First-principles data

MACE-MPA-0 (machine-learned potential) gives rhombohedral Cr2 Hf1 N5 Ti2 in R3m (R3m site ordering, fraction of unlike pairs = 10%) (remark: not the ground state) a volume of 9.7 Å³ per atom.